According to GGA-PBEsol, CsCl-type LuPd has a bulk elastic modulus of 113 GPa. According to MACE-MPA-0 (machine-learned potential), CsScCdBr6 (P312) has a bulk elastic modulus of 12 GPa. At the GGA-PBEsol level, orthorhombic Ca₃Cu₂O₅ (Immm, orthorhombic) shows a bulk elastic modulus of 127 GPa. According to PET-OMat-S (machine-learned potential), SrTiN2 (I-42d) has a bulk elastic modulus of 96 GPa.